According to r2SCAN + SOC + Boltzmann transport with a constant relaxation time, Pd5HgAs (space group P4/mmm) (r2SCAN structure) (remark: the same calculation in r2SCAN missed its lab check on Hall coefficients for a constant mean free path; a component's sign depends on the scattering that is assumed) has an ordinary low-field Hall coefficient R$_{H}$ for B ∥ a at 295 K (negative for electrons) of 0.862 ×10⁻¹⁰ m³/C, an ordinary Hall coefficient R$_{0}$ in the low-field limit (T = 295 K, H ∥ c, negative for electrons) of -1.37 ×10⁻¹⁰ m³/C and a direction-averaged ordinary low-field Hall coefficient R$_{H}$ at 295 K (negative for electrons) of 0.119 ×10⁻¹⁰ m³/C.
At the r2SCAN + SOC + Boltzmann transport with a constant mean free path level, ZrSb$_{2}$ (space group Pnnm) (r²SCAN geometry, c < a < b setting) (remark: the same calculation in r2SCAN missed its lab check; the mean Hall coefficient's sign depends on the scattering that is assumed; so anisotropic that a polycrystal's value can lie far from the mean) shows an ordinary low-field Hall coefficient R$_{H}$ for B ∥ a at 295 K (negative for electrons) of 24.3 ×10⁻¹⁰ m³/C, an ordinary Hall effect (OHE) coefficient in a weak b-axis magnetic field at 295 K (negative for electrons) of 20.2 ×10⁻¹⁰ m³/C, an ordinary Hall coefficient R$_{0}$ in the low-field limit (T = 295 K, H ∥ c, negative for electrons) of -49.3 ×10⁻¹⁰ m³/C and a direction-averaged ordinary low-field Hall coefficient R$_{H}$ at 295 K (negative for electrons) of -1.57 ×10⁻¹⁰ m³/C.
According to PBEsol + Boltzmann transport with a constant relaxation time, Mo$_{2}$IrB$_{2}$ (space group Pnnm) (r²SCAN geometry, c < a < b setting) (remark: the same calculation in r2SCAN missed its lab check on Hall coefficients for a constant mean free path; the mean Hall coefficient's sign depends on the scattering that is assumed) has an ordinary low-field Hall coefficient R$_{H}$ for B ∥ a at 295 K (negative for electrons) of -2.57 ×10⁻¹⁰ m³/C, an ordinary Hall effect (OHE) coefficient in a weak b-axis magnetic field at 295 K (negative for electrons) of -5.41 ×10⁻¹⁰ m³/C, an ordinary Hall coefficient R$_{0}$ in the low-field limit (T = 295 K, H ∥ c, negative for electrons) of 2.30 ×10⁻¹⁰ m³/C and a direction-averaged ordinary low-field Hall coefficient R$_{H}$ at 295 K (negative for electrons) of -1.89 ×10⁻¹⁰ m³/C.
According to r2SCAN + SOC + Boltzmann transport with a constant relaxation time, LuZn$_{12}$ (space group I4/mmm) (DFT-r2SCAN optimised crystal structure) (remark: the same calculation in r2SCAN missed its lab check on Hall coefficients for a constant mean free path; the mean Hall coefficient's sign depends on the scattering that is assumed) has an ordinary low-field Hall coefficient R$_{H}$ for B ∥ a at 295 K (negative for electrons) of -2.35 ×10⁻¹⁰ m³/C, an ordinary Hall coefficient R$_{0}$ in the low-field limit (T = 295 K, H ∥ c, negative for electrons) of 1.14 ×10⁻¹⁰ m³/C and a direction-averaged ordinary low-field Hall coefficient R$_{H}$ at 295 K (negative for electrons) of -1.19 ×10⁻¹⁰ m³/C.
At the LAK + Boltzmann transport with a constant relaxation time level, Zr$_{2}$Ga$_{3}$ (space group Fdd2) (r²SCAN geometry, c < a < b setting) (remark: the same calculation in r2SCAN missed its lab check on Hall coefficients for a constant mean free path) shows an ordinary low-field Hall coefficient R$_{H}$ for B ∥ a at 295 K (negative for electrons) of 1.81 ×10⁻¹⁰ m³/C, an ordinary Hall effect (OHE) coefficient in a weak b-axis magnetic field at 295 K (negative for electrons) of 0.560 ×10⁻¹⁰ m³/C, an ordinary Hall coefficient R$_{0}$ in the low-field limit (T = 295 K, H ∥ c, negative for electrons) of 5.66 ×10⁻¹⁰ m³/C and a direction-averaged ordinary low-field Hall coefficient R$_{H}$ at 295 K (negative for electrons) of 2.68 ×10⁻¹⁰ m³/C.
At the PBEsol + Boltzmann transport with a constant relaxation time level, AuCu3-type LaPb$_{3}$ (DFT-r2SCAN optimised crystal structure) (remark: the same calculation in r2SCAN missed its lab check on Hall coefficients for a constant mean free path; the mean Hall coefficient's sign depends on the scattering that is assumed) shows an ordinary Hall coefficient for ω$_{cτ}$ ≪ 1 at 295 K (R$_{H}$ < 0 for electrons) of -0.045 ×10⁻¹⁰ m³/C.
At the PBEsol + Boltzmann transport with electron-phonon scattering level, LaNi (space group Cmcm) (b > c > a) (remark: the same calculation in r2SCAN missed its lab check on Hall coefficients for a constant mean free path; so anisotropic that a polycrystal's value can lie far from the mean) shows an ordinary low-field Hall coefficient R$_{H}$ for B ∥ a at 295 K (negative for electrons) of -1.63 ×10⁻¹⁰ m³/C, an ordinary Hall effect (OHE) coefficient in a weak b-axis magnetic field at 295 K (negative for electrons) of 0.683 ×10⁻¹⁰ m³/C, an ordinary Hall coefficient R$_{0}$ in the low-field limit (T = 295 K, H ∥ c, negative for electrons) of -0.439 ×10⁻¹⁰ m³/C, a direction-averaged ordinary low-field Hall coefficient R$_{H}$ at 295 K (negative for electrons) of -0.462 ×10⁻¹⁰ m³/C and a lattice-scattering-limited Hall mobility at 295 K based on averages over directions of 1.4 cm²/Vs.
According to r2SCAN + Boltzmann transport with a constant relaxation time, Ni$_{5}$Ga$_{3}$Sn$_{2}$ (space group Cmcm) (r2SCAN-optimized geometry with lattice parameters a < c < b) (remark: this method missed its lab check on Hall coefficients for a constant mean free path; so anisotropic that a polycrystal's value can lie far from the mean) has an ordinary low-field Hall coefficient R$_{H}$ for B ∥ a at 295 K (negative for electrons) of 2.64 ×10⁻¹⁰ m³/C, an ordinary Hall effect (OHE) coefficient in a weak b-axis magnetic field at 295 K (negative for electrons) of 0.759 ×10⁻¹⁰ m³/C, an ordinary Hall coefficient R$_{0}$ in the low-field limit (T = 295 K, H ∥ c, negative for electrons) of 1.27 ×10⁻¹⁰ m³/C and a direction-averaged ordinary low-field Hall coefficient R$_{H}$ at 295 K (negative for electrons) of 1.56 ×10⁻¹⁰ m³/C.
At the LAK + Boltzmann transport with a constant relaxation time level, VRh (space group P4/mmm) (r2SCAN structure) (remark: the same calculation in r2SCAN missed its lab check on Hall coefficients for a constant mean free path; the lattice has imaginary phonons at 295 K in one or more functionals) shows an ordinary low-field Hall coefficient R$_{H}$ for B ∥ a at 295 K (negative for electrons) of 1.45 ×10⁻¹⁰ m³/C, an ordinary Hall coefficient R$_{0}$ in the low-field limit (T = 295 K, H ∥ c, negative for electrons) of 1.22 ×10⁻¹⁰ m³/C and a direction-averaged ordinary low-field Hall coefficient R$_{H}$ at 295 K (negative for electrons) of 1.37 ×10⁻¹⁰ m³/C.
According to PBEsol + Boltzmann transport with a constant mean free path, LaAuSb2 (space group P4/nmm) (r2SCAN structure) (remark: the same calculation in r2SCAN missed its lab check; without dispersion, so weakly bound layers or chains may lie too far apart; the mean Hall coefficient's sign depends on the scattering that is assumed; so anisotropic that a polycrystal's value can lie far from the mean) has an ordinary low-field Hall coefficient R$_{H}$ for B ∥ a at 295 K (negative for electrons) of 4.32 ×10⁻¹⁰ m³/C, an ordinary Hall coefficient R$_{0}$ in the low-field limit (T = 295 K, H ∥ c, negative for electrons) of 3.28 ×10⁻¹⁰ m³/C and a direction-averaged ordinary low-field Hall coefficient R$_{H}$ at 295 K (negative for electrons) of 3.97 ×10⁻¹⁰ m³/C.
At the HSE06 + Boltzmann transport with a constant relaxation time level, NbBe$_{3}$ (space group R$\bar{3}$m) (DFT-r2SCAN optimised crystal structure) (remark: the same calculation in r2SCAN missed its lab check on Hall coefficients for a constant mean free path) shows an ordinary low-field Hall coefficient R$_{H}$ for B ∥ a at 295 K (negative for electrons) of 1.75 ×10⁻¹⁰ m³/C, an ordinary Hall coefficient R$_{0}$ in the low-field limit (T = 295 K, H ∥ c, negative for electrons) of -3.74 ×10⁻¹⁰ m³/C and a direction-averaged ordinary low-field Hall coefficient R$_{H}$ at 295 K (negative for electrons) of -0.081 ×10⁻¹⁰ m³/C.
At the r2SCAN + Boltzmann transport with a constant mean free path level, La$_{3}$Sn$_{7}$ (space group Cmmm) (r2SCAN-optimized geometry with lattice parameters a < c < b) (remark: this method missed its lab check; the bands' parts of the mean Hall coefficient nearly cancel, so unequal scattering could change even its sign) shows an ordinary low-field Hall coefficient R$_{H}$ for B ∥ a at 295 K (negative for electrons) of 2.81 ×10⁻¹⁰ m³/C, an ordinary Hall effect (OHE) coefficient in a weak b-axis magnetic field at 295 K (negative for electrons) of -6.59 ×10⁻¹⁰ m³/C, an ordinary Hall coefficient R$_{0}$ in the low-field limit (T = 295 K, H ∥ c, negative for electrons) of 10.2 ×10⁻¹⁰ m³/C and a direction-averaged ordinary low-field Hall coefficient R$_{H}$ at 295 K (negative for electrons) of 2.12 ×10⁻¹⁰ m³/C.
At the HSE06 + Boltzmann transport with a constant relaxation time level, B2 ScRu (DFT-r2SCAN optimised crystal structure) (remark: the same calculation in r2SCAN missed its lab check on Hall coefficients for a constant mean free path) shows an ordinary Hall coefficient for ω$_{cτ}$ ≪ 1 at 295 K (R$_{H}$ < 0 for electrons) of 0.495 ×10⁻¹⁰ m³/C.
According to HSE06 + Boltzmann transport with a constant relaxation time, NbNiP2 (space group Pnma) (r2SCAN structure, axes b < a < c) (remark: the same calculation in r2SCAN missed its lab check on Hall coefficients for a constant mean free path) has an ordinary low-field Hall coefficient R$_{H}$ for B ∥ a at 295 K (negative for electrons) of 12.1 ×10⁻¹⁰ m³/C, an ordinary Hall effect (OHE) coefficient in a weak b-axis magnetic field at 295 K (negative for electrons) of 1.93 ×10⁻¹⁰ m³/C, an ordinary Hall coefficient R$_{0}$ in the low-field limit (T = 295 K, H ∥ c, negative for electrons) of 0.675 ×10⁻¹⁰ m³/C and a direction-averaged ordinary low-field Hall coefficient R$_{H}$ at 295 K (negative for electrons) of 4.91 ×10⁻¹⁰ m³/C.
At the r2SCAN + Boltzmann transport with a constant relaxation time level, IrSb (space group P6$_{3}$/mmc) (DFT-r2SCAN optimised crystal structure) (remark: this method missed its lab check on Hall coefficients for a constant mean free path; the lattice has imaginary phonons at 295 K in one or more functionals; a component's sign depends on the scattering that is assumed) shows an ordinary low-field Hall coefficient R$_{H}$ for B ∥ a at 295 K (negative for electrons) of 0.422 ×10⁻¹⁰ m³/C, an ordinary Hall coefficient R$_{0}$ in the low-field limit (T = 295 K, H ∥ c, negative for electrons) of 1.83 ×10⁻¹⁰ m³/C and a direction-averaged ordinary low-field Hall coefficient R$_{H}$ at 295 K (negative for electrons) of 0.891 ×10⁻¹⁰ m³/C.
At the r2SCAN + SOC + Boltzmann transport with a constant relaxation time level, LaRh2B2C (space group I4/mmm) (r2SCAN structure) (remark: the same calculation in r2SCAN missed its lab check on Hall coefficients for a constant mean free path) shows an ordinary low-field Hall coefficient R$_{H}$ for B ∥ a at 295 K (negative for electrons) of 0.822 ×10⁻¹⁰ m³/C, an ordinary Hall coefficient R$_{0}$ in the low-field limit (T = 295 K, H ∥ c, negative for electrons) of 1.61 ×10⁻¹⁰ m³/C and a direction-averaged ordinary low-field Hall coefficient R$_{H}$ at 295 K (negative for electrons) of 1.08 ×10⁻¹⁰ m³/C.
At the r2SCAN + Boltzmann transport with a constant relaxation time level, YNiIn (space group P$\bar{6}$2m) (DFT-r2SCAN optimised crystal structure) (remark: this method missed its lab check on Hall coefficients for a constant mean free path; so anisotropic that a polycrystal's value can lie far from the mean) shows an ordinary low-field Hall coefficient R$_{H}$ for B ∥ a at 295 K (negative for electrons) of 1.76 ×10⁻¹⁰ m³/C, an ordinary Hall coefficient R$_{0}$ in the low-field limit (T = 295 K, H ∥ c, negative for electrons) of 10.0 ×10⁻¹⁰ m³/C and a direction-averaged ordinary low-field Hall coefficient R$_{H}$ at 295 K (negative for electrons) of 4.52 ×10⁻¹⁰ m³/C.
According to r2SCAN + SOC + Boltzmann transport with a constant relaxation time, CaGa4 (space group I4/mmm) (r2SCAN structure) (remark: the same calculation in r2SCAN missed its lab check on Hall coefficients for a constant mean free path; so anisotropic that a polycrystal's value can lie far from the mean) has an ordinary low-field Hall coefficient R$_{H}$ for B ∥ a at 295 K (negative for electrons) of 1.96 ×10⁻¹⁰ m³/C, an ordinary Hall coefficient R$_{0}$ in the low-field limit (T = 295 K, H ∥ c, negative for electrons) of 4.73 ×10⁻¹⁰ m³/C and a direction-averaged ordinary low-field Hall coefficient R$_{H}$ at 295 K (negative for electrons) of 2.88 ×10⁻¹⁰ m³/C.
At the PBEsol + Boltzmann transport with a constant relaxation time level, CaAg (space group Cmcm) (r2SCAN-optimized geometry with lattice parameters a < c < b) (remark: the same calculation in r2SCAN missed its lab check on Hall coefficients for a constant mean free path; a component's sign depends on the scattering that is assumed) shows an ordinary low-field Hall coefficient R$_{H}$ for B ∥ a at 295 K (negative for electrons) of -0.490 ×10⁻¹⁰ m³/C, an ordinary Hall effect (OHE) coefficient in a weak b-axis magnetic field at 295 K (negative for electrons) of -0.327 ×10⁻¹⁰ m³/C, an ordinary Hall coefficient R$_{0}$ in the low-field limit (T = 295 K, H ∥ c, negative for electrons) of -0.864 ×10⁻¹⁰ m³/C and a direction-averaged ordinary low-field Hall coefficient R$_{H}$ at 295 K (negative for electrons) of -0.560 ×10⁻¹⁰ m³/C.
At the LAK + Boltzmann transport with a constant relaxation time level, YIr$_{3}$ (space group R$\bar{3}$m) (DFT-r2SCAN optimised crystal structure) (remark: the same calculation in r2SCAN missed its lab check on Hall coefficients for a constant mean free path) shows an ordinary low-field Hall coefficient R$_{H}$ for B ∥ a at 295 K (negative for electrons) of 3.42 ×10⁻¹⁰ m³/C, an ordinary Hall coefficient R$_{0}$ in the low-field limit (T = 295 K, H ∥ c, negative for electrons) of 3.18 ×10⁻¹⁰ m³/C and a direction-averaged ordinary low-field Hall coefficient R$_{H}$ at 295 K (negative for electrons) of 3.34 ×10⁻¹⁰ m³/C.
At the r2SCAN + SOC + Boltzmann transport with a constant mean free path level, D8m W$_{5}$Si$_{3}$ (DFT-r2SCAN optimised crystal structure) (remark: the same calculation in r2SCAN missed its lab check; a component's sign depends on the scattering that is assumed) shows an ordinary low-field Hall coefficient R$_{H}$ for B ∥ a at 295 K (negative for electrons) of -4.34 ×10⁻¹⁰ m³/C, an ordinary Hall coefficient R$_{0}$ in the low-field limit (T = 295 K, H ∥ c, negative for electrons) of -0.372 ×10⁻¹⁰ m³/C and a direction-averaged ordinary low-field Hall coefficient R$_{H}$ at 295 K (negative for electrons) of -3.02 ×10⁻¹⁰ m³/C.
According to HSE06 + Boltzmann transport with a constant mean free path, MgAg2In (space group Fm-3m) (r2SCAN structure) (remark: the same calculation in r2SCAN missed its lab check; the lattice has imaginary phonons at 295 K in one or more functionals) has an ordinary Hall coefficient for ω$_{cτ}$ ≪ 1 at 295 K (R$_{H}$ < 0 for electrons) of 2.38 ×10⁻¹⁰ m³/C.
At the LAK + Boltzmann transport with a constant mean free path level, antiperovskite Sc$_{3}$SnC (DFT-r2SCAN optimised crystal structure) (remark: the same calculation in r2SCAN missed its lab check) shows an ordinary Hall coefficient for ω$_{cτ}$ ≪ 1 at 295 K (R$_{H}$ < 0 for electrons) of -3.80 ×10⁻¹⁰ m³/C.
At the LAK + Boltzmann transport with a constant relaxation time level, YCuAl (space group P$\bar{6}$2m) (DFT-r2SCAN optimised crystal structure) (remark: the same calculation in r2SCAN missed its lab check on Hall coefficients for a constant mean free path) shows an ordinary low-field Hall coefficient R$_{H}$ for B ∥ a at 295 K (negative for electrons) of 1.74 ×10⁻¹⁰ m³/C, an ordinary Hall coefficient R$_{0}$ in the low-field limit (T = 295 K, H ∥ c, negative for electrons) of 5.28 ×10⁻¹⁰ m³/C and a direction-averaged ordinary low-field Hall coefficient R$_{H}$ at 295 K (negative for electrons) of 2.92 ×10⁻¹⁰ m³/C.